DFT results

We ran DFT (PBE) on a P substitutional on C (4-fold site) in WSiC2 [No. 186] (1 in 16) and found that its substitution energy E_sub is -0.50 eV.

We ran revPBE on a neutral Mg vacancy defect (site 2 of 4) in magnesium monosulfide [No. 186] (48-atom cell, Mg-rich) (remark: doubtful: it includes the strain energy of another functional's geometry) and found that its ΔE_f is 5.91 eV.

When the (001) cotunnite-type barium diiodide surface (10.6 Å film) is calculated with DFT (r2SCAN) (remark: doubtful: it includes the strain energy of another functional's geometry), the surface formation energy is 0.13 J m-2.

We ran rev-vdW-DF2 on WGeSi [No. 107] and found that its mean density of states in a window of roughly ±0.4 eV centred on E_F is 0.193 states/eV per atom.

We ran DFT-LDA on MnFePtCo [No. 99] (remark: doubtful: it includes the strain energy of another functional's geometry) and found that its formation enthalpy is 0.13 eV atom⁻¹.

We ran PBE+D3(BJ) on the (10-10) carborundum surface [No. 194] (12.5 Å film) and found that its mean density of states in a window of roughly ±0.2 eV centred on E_F is 0.377 states/eV per atom.

We ran PBE+D3(BJ) on InGaSSe [No. 156] and found that its cell length a is 3.812 Å and its cell parameter along the c axis is 16.11 Å.

We ran DFT (r2SCAN) on an Ag substitutional on Pd in Cs2PdF6 [No. 225] (1 in 4) and found that its total spin magnetic moment of the cell is 1 μ_B and its highest spin moment of any atom is 0.431 μ_B.

When the (110) zinc-blende aluminum monophosphide surface [No. 216] (7.7 Å film) is calculated with DFT (PBE), the electron affinity (EA) is 4.35 eV.

We ran LDA+U on HfTiN2Cl2 [No. 11] (remark: doubtful) and found that its m_e* is 0.58 m₀.

When the (10-10) surface of SrAg4Sb2 [R-3m] (5.4 Å film) is calculated with DFT (r2SCAN), the surface formation energy is 0.77 J m-2.

We ran DFT (PBEsol) on a Ga substitutional on Al (next to 12 Al) in NiAl7 [No. 139] (7.14% Ga) and found that its cell length a is 3.928 Å, its cell parameter along the c axis is 15.54 Å, its mean dopant-site bond length (CN = 12) is 2.837 Å and its volumetric strain based on volume per atom is 0.159 %.